DFT results

compound  symmetry  case  functional  remark  result
isolated system of one neutral indium atom and one neutral cesium atom  -  lowest electronic state found, head-on collision, by centre-of-mass energy  scalar-relativistic MP2  not checked against measurements  r_min at 1 eV 2.569 Å; r_min at 3 eV 2.307 Å; r_min at 10 eV 1.954 Å; r_min at 30 eV 1.621 Å; r_min at 100 eV 1.278 Å; r_min at 300 eV 1.009 Å
β-gallium oxide  C2/m  Mg at the Ga position next to an O monovacancy, charge 0, spin 1/2, on the O site with 3 Ga at a mean 1.91 Å and the Ga site with 6 O at a mean 2.00 Å, about C1 symmetry, nucleus: O with 4 Ga at 1.87 to 2.07 Å, 1.87 Å from the atom with the most spin  HSE06  this charge is never the stable one  principal component of A(¹⁷O) with the smallest absolute value -28.4 MHz; ¹⁷O principal hyperfine coupling constant (middle by magnitude) -28.7 MHz; largest-magnitude principal value of the ¹⁷O hyperfine tensor -49.0 MHz; core contribution to the ¹⁷O Fermi contact term 4.97 MHz
cubic boron nitride  -  Mo at the B position, charge +1, 2 unpaired electrons, no free-carrier scattering, 1e20 defects/cm³  PBEsol (partly with r²SCAN force constants) + T-matrix and Boltzmann transport  the same calculation in r2SCAN missed its lab check on dopants that give free carriers; leaves out scattering by the defect's spin or reorientation; from a small supercell, whose images affect the defect strongly  lattice thermal conductivity at 300 K with defect scattering from the mass difference only 346 W/(m K)
aqueous cleavage of the Si-Si bond of Si(OSiH3)(SiH3)2-SiH3 (a cluster model of silicon under its native oxide) by water  -  3 further explicit waters, in pure water, associative path  LC-ωPBE-D3(BJ)/SMD//B3LYP-D4  this method missed its lab check; the change with temperature is unreliable; a lower path may exist  log10 of the per-bond transition state theory rate in s⁻¹ at 80 °C in pure H2O -6.3; log10 of the per-bond transition state theory rate in s⁻¹ at 160 °C in pure H2O -4.3
an isolated pair of neutral Ar and Ru atoms  -  lowest electronic state found, relative to the separate atoms  scalar-relativistic CCSD(T)  not checked against measurements  interaction energy at a separation of 2.4 Å 0.580 eV; interaction energy at a separation of 2.6 Å 0.292 eV; interaction energy at a separation of 2.8 Å 0.150 eV; interaction energy at a separation of 3 Å 0.074 eV; interaction energy at a separation of 3.25 Å 0.024 eV
Ir(211) with adsorbed C2H2  -  -  rev-vdW-DF2  this method missed its lab check  adsorption energy E_ads (negative = bound) -3.42 eV; formation energy w.r.t. CH4(g) + H2(g) 1.08 eV
ordered Hf0.5Zr0.5O2  Pc  F at the O position next to an O monovacancy, polar orthorhombic phase, Hf and Zr in alternate (001) planes, charge 0, spin 1/2, on the O site with 2 Hf and 1 Zr at a mean 2.11 Å and the O site with 2 Hf and 2 Zr at a mean 2.19 Å, about C1 symmetry, nucleus: O with 2 Hf at 2.03 to 2.13 Å and 1 Zr at 2.17 Å, 5.0 Å from the atom with the most spin  DD-PBE0 on HSE06 geometries  -  isotropic part of the ¹⁷O hyperfine tensor -4.31 MHz; ¹⁷O axial hyperfine parameter b with A∥ = a + 2b -0.90 MHz; e²qQ/h for ¹⁷O 1.56 MHz; integrated spin magnetization in the atom's Voronoi volume 0.007 electrons
Pca2_1 HfO2 (011) slab in vacuum (8 cation layers)  -  polar axis c, at +3% biaxial strain, bare, faces named by its polarization as cut  one-shot HSE06 on r²SCAN+rVV10 orbitals and geometries  not checked against measurements; the film left that phase as it relaxed, and what it became depends on the search  (E_slab − N·E_bulk)/(2A), with E_bulk at the same strain as the slab 1.335 J/m²; energy relative to the unstrained bulk monoclinic (P21/c) phase 542.5 meV per cation
amorphous In-Ga-Zn oxide (In:Ga:Zn = 3:1:2)  -  Zn atom (bonded to 5 O; to 6 O without the defect; 2.51 Å from the defect) at an O vacancy (charge 0; the missing O was bonded to 1 In and 3 Zn; nearest metals In at 1.7 Å, Zn at 2.0 Å, Zn at 2.3 Å, Zn at 2.5 Å and Zn at 3.4 Å)  r²SCAN  not checked against measurements; a learned potential made the glass; it may ionize in a larger cell; with the core hole its sign may differ  initial-state Zn 1s core-level binding energy shift relative to the Zn average in the defect-free film 0.02 eV; Zn 1s binding energy shift in the initial-state approximation, relative to the same atom without the defect 0.36 eV
RuO3* dissociation to RuO2* + O* on I/Ru(0001) with 5.9 I atoms/nm²  -  1.02 nm² cell  harmonic transition-state theory on r²SCAN+rVV10//rev-vdW-DF2  the same calculation in rev-vdW-DF2 missed its lab check on clean surfaces' barriers; the saddle has no imaginary mode on a rigid slab  log10(k1/s⁻¹), forward step, T = 200 °C 12.5; log10(k1/s⁻¹), forward step, T = 300 °C 12.5; log10(k1/s⁻¹), forward step, T = 400 °C 12.5; log10 of the reverse rate coefficient in s⁻¹ per surface site at 300 °C, for unit coverages of the reacting species 1.1
the asymmetric 64° grain boundary (7 -5 10)/(3 -1 22) in C11b WSi2  -  -  r²SCAN  a lower structure may exist  radius of the largest empty sphere, measured to the nearest nucleus 2.25 Å
gaseous GeCl3  -  name: trichlorogermyl radical  ωB97M-V//ωB97X-D3(BJ)  -  Cl 3p contribution to the hole orbital after ionisation without geometry relaxation 47 %; Ge 4p contribution to the hole orbital after ionisation without geometry relaxation 25 %; Ge 4s contribution to the hole orbital after ionisation without geometry relaxation 24 %; RMS radius of the vertically ionized orbital 2.0 Å